Simulation summary

A surface Ru atom (bonded to 9 Ru, and to Cl of the adsorbate; level with the adsorbate-free surface's top heavy atom; one of 6 alike) beside reacted Cl2 (split into 2 × Cl (on Ru)) on bare (0001)-oriented ruthenium surface (surface concentration Γ = 0.99 nm⁻²) was studied in r2SCAN on r2SCAN+rVV10 geometries (remark: other products may be lower), where its Bader effective charge of ruthenium in the ground state equals 0.08 e, its Bader atomic charge q(Ru) in the core-hole final state, hole charge counted equals -0.20 e and its initial-state Ru 3d5/2 CLS range over like atoms (max − min) equals 0.11 eV. The reaction [C2H3O2]* + HfCp(NMe2)3 → NMe2* + [C2H3O2]Hf(C5H5)(NMe2)2* (HfCp(NMe2)3 = (cyclopentadienyl)tris(dimethylamido)hafnium) at a full inhibitor layer of acetic acid (bound by AcOH → C2H3O2* + ½ H2; 6.7 per nm²), less one molecule per cell, on Cu (111), bare (A = 1.48 nm², P = 10 Pa) was studied in transition-state theory on optB88-vdW//r2SCAN+rVV10 (remark: not checked against measurements; an unconfirmed saddle; other bonds change too; the product can fall back, so it assumes a further step that takes 1 s; with estimated vibrations), where its log10(net TOF / s⁻¹) at 150 °C, without competing reactions equals -11.6, its log10(net TOF / s⁻¹) at 250 °C, without competing reactions equals -10.6 and its log10(net TOF / s⁻¹) at 350 °C, without competing reactions equals -11.2.